Calculated properties

Formula, Space group, System, Theory, Remark, Result
PbSiC2 (11-20) surface, R3m, d_slab = 8.5 Å, MACE-MPA-0 (machine-learned potential), -, surface energy γ 0.7 J m⁻²
Cu3Al4 (100) surface, C2/m, d_slab = 8.7 Å, DFT (r2SCAN), doubtful, density of states within about 0.2 eV of the Fermi energy 0.368 states/eV per atom
MgB2TiO6, R-3, -, DFT (PBEsol), -, "relative permittivity ε_r (electronic contribution, averaged over directions) 4.304; mean long-wavelength refractive index 2.075"
BeZnO2 (110) surface, I-42d, d_slab = 7.5 Å, DFT (LDA), doubtful: it includes the strain energy of another functional's geometry, surface energy γ 1.8 J m⁻²
Ru2PS2Br, P2_1, -, DFT (r2SCAN), doubtful, density of states within about 0.4 eV of the Fermi energy 0.180 states/eV per atom
Bi3SbTe6, Pm, -, hybrid DFT (HSE06), -, computed band gap 0.6 eV
AuGa8Sb, C2, "neutral Ga vacancy (3-fold site), 30-atom cell, from the pure elements", DFT (r2SCAN), doubtful: it includes the strain energy of another functional's geometry, ΔE_f 0.6 eV
GeSi15, P3m1, "Mg substituting for Si (site 1 of 15), 1 in 45", DFT (PBEsol), -, unit cell dimension a 3.845 angstrom; c-axis lattice parameter 25.60 angstrom; mean dopant–neighbour distance over the 4 closest atoms 2.566 angstrom; change in average atomic volume 1.068 %
corundum V2O3 (0001) surface, -, d_slab = 9.5 Å, DFT (PBEsol), -, mean NN distance 1.877 angstrom; distance between the top and bottom atomic planes of the slab 8.292 angstrom; shortest interatomic distance 1.769 angstrom
Al3BN4, Cmc2_1, "neutral B vacancy (V_B), periodic cell with 32 atoms", r²SCAN+D3(BJ), -, total magnetization of the cell 3 Bohr magnetons; largest local spin magnetic moment μ_spin 0.440 Bohr magnetons
TiTaGeSi3, C2, -, PET-OMAD-S (machine-learned potential), -, B_0 153 GPa
As2O3, P2_1/c, "2D form, 1 monolayer", r²SCAN+rVV10, -, ionization energy 6.5 eV
O1-CoO2, -, "2D form, number of layers: 5", PBE+D3(BJ), -, net spin moment 0.3 Bohr magnetons per atom
Sn2GeSiO8, Cmmm, "In substituting for Sn, 1 in 4", DFT (r2SCAN), doubtful, substitutional energy 2.2 eV
SnGeO4, P-421m, "(100) surface, 9.2 Å film", HSE06@PBE, -, conduction band minimum below the vacuum level 6.0 eV
ordered AlP0.5As0.5, P3m1, "neutral native As interstitial (As_i), periodic cell with 36 atoms", DFT (LDA), -, computed largest energy gap near the Fermi level 0.960 eV; computed energy of the lowest unoccupied state relative to the highest occupied state 0.000 eV